First-principles data

pyridine adsorbed on fluorinated α-Al2O3(1-102), with 8.2 terminal F and 8.2 bridging F per nm² (0.82 intact molecules per nm²) was studied in r2SCAN+rVV10 (remark: the surface is metastable, as it has a lower form; a bond of the surface opens), where its shortest interfacial N-Al bond, adsorbate N to substrate Al equals 1.93 angstrom, its maximum adsorption-induced C–N bond length change equals 0.016 angstrom and its largest adsorption-induced change in C-C bond length equals -0.012 angstrom.